HSE06 gives LiSb3O4I2 (space group Amm2) a calculated band gap of 2.10 eV.
HSE06 predicts that Li2PbGeTe2SSe (space group Cm) has a calculated band gap of 1.97 eV.
PBEsol gives RuAgZnSn (space group F-43m) (on the lattice of RuRhZnSn) a calculated band gap of 0.00 eV.
TASK gives TiGeO4 (space group F-43m) a calculated band gap of 5.41 eV.
HSE03 gives MgSn (space group Pm-3m) (on the lattice of InSn) a calculated band gap of 0.00 eV.
HISS predicts that V6AlZn (space group Amm2) (on the lattice of V6AlSn) has a calculated band gap of 0.00 eV.
HSE06 predicts that TaRhCoZn (space group I-4m2) (at 10 GPa) has a calculated band gap of 0.00 eV.
HSE06 gives CaNiZn4 (space group P-6m2) (on the lattice of CaNiCu4) a calculated band gap of 0.00 eV.